compound	symmetry	system	theory	remark	result
Ge₂BiSb₃Te₈	Pm	freestanding sheet, layer count 1	rev-vdW-DF2	doubtful	CBM depth below vacuum 4.98 eV
(010) ordered NiGe₀.₅Si₀.₅ surface	Pmc2₁	film 17.2 angstroms in thickness	PET-OMat-S (machine-learned potential)	-	surface formation energy 1.80 J/m^2
ZnBaOSe	Pm	-	PW91	-	conduction-band effective mass 0.38 m₀
ordered In₀.₅Ga₀.₅S₀.₅Se₀.₅	-	As incorporated on the S sublattice in a sheet, 1 in every 9 substituted	DFT (PBEsol)	-	maximum spin magnetic moment on a single atom 0.172 μ_B